{"compound": "orthorhombic Co₅CuAg₆", "space_group": "Cmmm, #65", "method": "EAM (force field)", "bulk modulus [GPa]": 148}
{"compound": "cubic Ta₇Ir", "space_group": "Im-3m, #229", "method": "r²SCAN", "bulk modulus [GPa]": 225}
{"compound": "hexagonal HfSi (hafnium monosilicide)", "space_group": "P6₃/mmc, #194", "method": "r²SCAN", "bulk modulus [GPa]": 94}
{"compound": "TaWNb2S8", "space_group": "P3m1", "method": "r²SCAN+D3(BJ)", "bulk modulus [GPa]": 57}
{"compound": "tetragonal AgReO₄ (silver(I) perrhenate)", "space_group": "I4₁cd, #110", "method": "r²SCAN", "bulk modulus [GPa]": 30, "experimental value": "AgReO4 (I41/a): bulk modulus = 31 GPa"}
{"compound": "orthorhombic Mo₁₁Cr", "space_group": "Cmmm, #65", "method": "PET-OMat-S (machine-learned potential)", "bulk modulus [GPa]": 244}
{"compound": "Fe5GaSi2", "space_group": "I4/mmm", "method": "LDA", "bulk modulus [GPa]": 270}
{"compound": "SrPdIrAl5", "space_group": "Imm2", "method": "GGA-PBEsol", "bulk modulus [GPa]": 83}
{"compound": "tetragonal Sc₃Cu₂Li", "space_group": "P4/mmm, #123", "method": "HSE06", "bulk modulus [GPa]": 53}
{"compound": "trigonal HfMo₂CrN₄", "space_group": "P3m1, #156", "method": "MACE-MPA-0 (machine-learned potential)", "bulk modulus [GPa]": 303}
{"compound": "rhombohedral Cu₃O₂", "space_group": "R-3m, #166", "method": "r²SCAN", "bulk modulus [GPa]": 56}
{"compound": "NbV2C2", "space_group": "R-3m", "method": "PET-OMAD-S (machine-learned potential)", "bulk modulus [GPa]": 230}